## IrSn2, (311) film, about 8 Å thick
DFT-PBEsol results
computed bandgap: 0.00 eV

## MgY4In3 in I4/mmm, (100) surface, 7.9 Å film
N12 results
computed bandgap: 0.00 eV

## GaLiSTe in Cc, No. 9
B3LYP+SOC results
computed bandgap: 3.24 eV

## NiCr2CN in Cmc21, No. 36
DFT-PBEsol results
computed bandgap: 0.00 eV

## (11-20)-oriented ZnCaPH surface in P63mc, No. 186, 6.0 Å film
DFT-HSE06 results
computed bandgap: 1.92 eV

## (001)-oriented Zn2Fe surface in Cmcm, No. 63, 4.2 Å film
DFT-r2SCAN results
computed bandgap: 0.00 eV

## (11-20)-oriented FeZrSb surface in P63mc, No. 186, 8.6 Å film
PBEsol+DMFT results
computed bandgap: 0.00 eV

## NiAg2Cu2Ir2 in Cm
DFT-HSE06 results
computed bandgap: 0.00 eV

## CuScBaTe3 in P21/m, No. 11
DFT-HSE06 results
computed bandgap: 0.89 eV

## Al2La8Sb2Se3S in C2/m, No. 12
DFT-HSE06 results
computed bandgap: 0.00 eV

## Co2Ru4Ge2Si in Amm2
optB88-vdW results
computed bandgap: 0.00 eV

## Pt5Pd4 in I4/mmm, No. 139
HISS results
computed bandgap: 0.00 eV

## Os2SiGe in P21
evGW0@PBEsol results
computed bandgap: 0.74 eV

## (001)-oriented Ru2NaKO6 surface in C2/c, No. 15, 13.7 Å film
DFT-r2SCAN results
remark: not the ground state
computed bandgap: 0.62 eV

## (001)-oriented MoV2O6 surface in P42/mnm, No. 136, 4.1 Å film
HSEsol results
computed bandgap: 0.00 eV

## (010)-oriented Al2B3As3Sb2 surface in Imm2, No. 44, 7.5 Å film
DFT-PBEsol results
computed bandgap: 0.00 eV

## Nb2W2Mo3 in C2/m, (100) surface, 9.9 Å film
DFT-HSE06 results
computed bandgap: 0.00 eV

## (101)-oriented Zn4Pd5Zr surface in P4/mmm, No. 123, 11.8 Å film
DFT-HSE06 results
computed bandgap: 0.00 eV

## (100)-oriented AgAu3 surface in I4/mmm, No. 139, 4.1 Å film
WC results
computed bandgap: 0.00 eV

## (101)-oriented Ir2BaB2 surface in I4/mmm, No. 139, 11.1 Å film
DFT-HSE06 results
computed bandgap: 0.00 eV

## Ba2SH2 in P-3m1
SOGGA11-X results
computed bandgap: 4.66 eV

## Mo8Nb2Ta in C2/m, No. 12
DFT-HSE06 results
computed bandgap: 0.00 eV

## AlInAsSb in Pmn21, No. 31
rSCAN results
computed bandgap: 0.76 eV

## Sn6Ni4Y in I-42m, No. 121
optPBE-vdW results
computed bandgap: 0.00 eV